Computed values

DFT-LDA gives NiBiSe (space group Pmn21, orthorhombic) a mean density of states in a window of roughly ±0.4 eV centred on E_F of 0.539 states/eV per atom.
r²SCAN gives Ti3NbCu2Al6 (space group R3m, rhombohedral) a mean density of states in a window of roughly ±0.4 eV centred on E_F of 0.712 states/eV per atom, a max. Γ phonon freq. (computed cell) of 544.6 cm⁻¹ and a mixing enthalpy with respect to R-3m Nb2CuAl3 and R-3m Ti2CuAl3 of 17.69 meV atom⁻¹.
rVV10 gives Ta2NbTiS8 (space group Pmm2, orthorhombic) a mean density of states in a window of roughly ±0.4 eV centred on E_F of 0.581 states/eV per atom, a spin polarization around the Fermi energy of 10.48 %, a Hill-averaged shear modulus G_H of 23.07 GPa, an aggregate Young's modulus Y (VRH) of 60.08 GPa, a max. atomic spin moment m_s of 0.312 Bohr magnetons and a Poisson's ratio (Voigt–Reuss–Hill average) of 0.302.
GGA-PBEsol predicts that Pt3Mg (space group Pm-3m, cubic) has a mean density of states in a window of roughly ±0.4 eV centred on E_F of 0.761 states/eV per atom and a max. Γ phonon freq. (computed cell) of 290.5 cm⁻¹.
BEEF-vdW predicts that Ag2CdPbO4 (space group I-42m) has a mean density of states in a window of roughly ±0.4 eV centred on E_F of 0.481 states/eV per atom.
HSE predicts that CoIrNi4Cu2 (space group I4/mmm, tetragonal) has a mean density of states in a window of roughly ±0.4 eV centred on E_F of 0.373 states/eV per atom, a spin polarization around the Fermi energy of -41.20 %, a max. atomic spin moment m_s of 2.440 Bohr magnetons and a mixing enthalpy with respect to P4/mmm CoNi2Cu and P4/mmm IrNi2Cu of -102.7 meV atom⁻¹.
r²SCAN predicts that AgAl (space group Pmma, orthorhombic) has a mean density of states in a window of roughly ±0.4 eV centred on E_F of 0.195 states/eV per atom, a Hill-averaged shear modulus G_H of 41.56 GPa, an aggregate Young's modulus Y (VRH) of 109.9 GPa, a Poisson's ratio (Voigt–Reuss–Hill average) of 0.322, a longitudinal wave speed c_L in a polycrystal of 4.805 km s⁻¹ and an isotropic aggregate V_S of 2.462 km s⁻¹.
HSE03 gives V4NiPd (space group P2/m, monoclinic) a mean density of states in a window of roughly ±0.4 eV centred on E_F of 0.795 states/eV per atom.
HSE predicts that Ti3W3Al2C4 (space group P3m1) has a mean density of states in a window of roughly ±0.4 eV centred on E_F of 0.302 states/eV per atom.
PBEsol+SOC gives FeCo2In2Ga2 (space group Fmmm, orthorhombic) (remark: doubtful: the run may have ended in a false, metastable or unconverged electronic or spin state) a mean density of states in a window of roughly ±0.4 eV centred on E_F of 0.838 states/eV per atom, a max. atomic spin moment m_s of 1.214 Bohr magnetons and a largest single-atom μ_orb (magnitude) of 0.025 Bohr magnetons.
revTPSS predicts that Ga2Al4N5P (space group P3m1, trigonal) has a mean density of states in a window of roughly ±0.4 eV centred on E_F of 0.067 states/eV per atom.
HSE12s predicts that InScCu2 (space group Immm, orthorhombic) has a mean density of states in a window of roughly ±0.4 eV centred on E_F of 0.275 states/eV per atom.
GGA-PBEsol predicts that LaLuScCd3 (space group I4/mmm) has a mean density of states in a window of roughly ±0.4 eV centred on E_F of 0.956 states/eV per atom.
r²SCAN predicts that Ta3RuV2N6 (space group P-6, hexagonal) has a mean density of states in a window of roughly ±0.4 eV centred on E_F of 0.529 states/eV per atom.
DFT-LDA predicts that ScZrRu2 (space group I4/mmm, tetragonal) has a mean density of states in a window of roughly ±0.4 eV centred on E_F of 0.535 states/eV per atom.
vdW-DF3-opt2 predicts that ordered Zr2As0.75P0.25 (space group I4mm, tetragonal) has a mean density of states in a window of roughly ±0.4 eV centred on E_F of 0.612 states/eV per atom.
r2SCAN+D3(BJ)-ATM gives ZrTi2Nb6 (space group Fmmm, orthorhombic) a mean density of states in a window of roughly ±0.4 eV centred on E_F of 1.455 states/eV per atom.
HSE predicts that ZrCuGa (space group P-6m2, hexagonal) has a mean density of states in a window of roughly ±0.4 eV centred on E_F of 0.316 states/eV per atom, a Hill-averaged shear modulus G_H of 85.39 GPa, an aggregate Young's modulus Y (VRH) of 209.1 GPa, a second-order elastic constant C11 of 239.0 GPa, a second-order elastic constant C12 of 81.40 GPa and a second-order elastic constant C13 of 74.39 GPa.
optB88-vdW gives RbKTl2In4Te4 (space group C2/m) a mean density of states in a window of roughly ±0.4 eV centred on E_F of 0.243 states/eV per atom.
HSE gives MnGaSn (space group I4mm, tetragonal) (+0.5% (001) biaxial strain) a mean density of states in a window of roughly ±0.4 eV centred on E_F of 0.393 states/eV per atom, a max. atomic spin moment m_s of 4.453 Bohr magnetons, an elastic strain energy of 0.405 meV atom⁻¹ and an average in-plane stress (tensile positive) of 0.528 GPa.
DFT-LDA gives Al2B4As5P (space group Cm, monoclinic) a mean density of states in a window of roughly ±0.4 eV centred on E_F of 0.087 states/eV per atom.
WC gives Sn7Ge4Si (space group P3m1, trigonal) ((0001) in-plane biaxial strain of +2.4%, no out-of-plane cell relaxation) a mean density of states in a window of roughly ±0.4 eV centred on E_F of 0.130 states/eV per atom.
r²SCAN predicts that ordered VS0.5Te1.5 (space group P-3m1, trigonal) has a mean density of states in a window of roughly ±0.4 eV centred on E_F of 0.319 states/eV per atom, a spin polarization around the Fermi energy of 37.01 % and a max. atomic spin moment m_s of 1.192 Bohr magnetons.
HSE predicts that CaIn2SiGe (space group C2/m, monoclinic) has a mean density of states in a window of roughly ±0.4 eV centred on E_F of 0.094 states/eV per atom and a mixing enthalpy with respect to P-3m1 CaIn2Ge2 and P-3m1 CaIn2Si2 of 0.871 meV atom⁻¹.
r2SCAN+rVV10 gives ZnZrRh (space group P4/nmm, tetragonal) a mean density of states in a window of roughly ±0.4 eV centred on E_F of 0.573 states/eV per atom.
GGA-PBEsol predicts that InAl6Sb3As4 (space group C2/m, monoclinic) has a mean density of states in a window of roughly ±0.4 eV centred on E_F of 0.365 states/eV per atom, a Hill-averaged shear modulus G_H of 28.92 GPa, an aggregate Young's modulus Y (VRH) of 76.71 GPa, a Poisson's ratio (Voigt–Reuss–Hill average) of 0.326, a longitudinal wave speed c_L in a polycrystal of 4.569 km s⁻¹ and an isotropic aggregate V_S of 2.321 km s⁻¹.
GGA-PBEsol predicts that NiGe (space group Pm-3m) has a mean density of states in a window of roughly ±0.4 eV centred on E_F of 0.501 states/eV per atom and a max. Γ phonon freq. (computed cell) of 208.7 cm⁻¹.
HSE12s gives Co3Ge (space group Pm-3m, cubic) a mean density of states in a window of roughly ±0.4 eV centred on E_F of 0.265 states/eV per atom, a spin polarization around the Fermi energy of 4.02 % and a max. atomic spin moment m_s of 1.827 Bohr magnetons.
MS0 predicts that Pr2Sn2O5S2 (space group I4/mmm) (on the lattice of Pr2Ti2O5S2) has a mean density of states in a window of roughly ±0.4 eV centred on E_F of 0.497 states/eV per atom, a spin polarization around the Fermi energy of 99.82 % and a max. atomic spin moment m_s of 1.893 Bohr magnetons.
r²SCAN gives LaMn2Ga2C (space group P4/mmm, tetragonal) a mean density of states in a window of roughly ±0.4 eV centred on E_F of 0.424 states/eV per atom, a spin polarization around the Fermi energy of 29.59 %, a max. Γ phonon freq. (computed cell) of 502.5 cm⁻¹ and a max. atomic spin moment m_s of 2.960 Bohr magnetons.
r²SCAN predicts that Zn2Pb2BiAsSb2 (space group P1, triclinic) has a mean density of states in a window of roughly ±0.4 eV centred on E_F of 0.160 states/eV per atom, a max. Γ phonon freq. (computed cell) of 223.9 cm⁻¹ and a mixing enthalpy with respect to Cc ZnPbAsSb and Cc ZnPbBiSb of 4.687 meV atom⁻¹.
r²SCAN gives Nb3Mo (space group P4/mmm) a mean density of states in a window of roughly ±0.4 eV centred on E_F of 1.101 states/eV per atom.